Calculated properties

We ran rSCAN on S_P (next to 3 Al and 1 P) in ordered Ga₀.₅Al₀.₅P (space group R3m) (site fraction 1/14) and found that its M_tot per cell is 1 μB and its maximum local spin moment is 0.273 μB.
We ran DFT (LDA) on P_Si (site 3 of 3) in ordered Ge₀.₂₅Si₀.₇₅ (space group P6̄m2) (dopant: P, 16.7%) (remark: doubtful) and found that its M_tot per cell is 0.000 μB and its maximum local spin moment is 0.000 μB.
We ran mBJ on Au_Mg in ordered Hg₀.₅Mg₀.₅Se (space group P3m1) (site fraction 1/9) (remark: doubtful) and found that its M_tot per cell is 0.992 μB.
When La_Hf (site 2 of 2) in ordered Hf₀.₇₅Zr₀.₂₅O₂ (space group Amm2) (site fraction 1/6) is calculated with DFT-PBEsol, the M_tot per cell is 1 μB and the maximum local spin moment is 0.342 μB.